Simulation summary

trigonal BaMgCdP2 (No. 156) / HSE / calculated minimum direct energy gap 1.85 eV / calculated density 4.41 g/cm³ / signed distance to the hull of all other phases (positive above) -8 meV atom⁻¹
LiCuO2 (C2/m) / r2SCANh / net magnetization 0.0 μB/atom
tetragonal sodium zinc antimonide (NaZnSb) (No. 129) / GGA-PBE / calculated electronic band gap 0.0 eV
hexagonal Mo2B4C (No. 194) / r²SCAN / elastic shear modulus 228 GPa / Young's modulus 551 GPa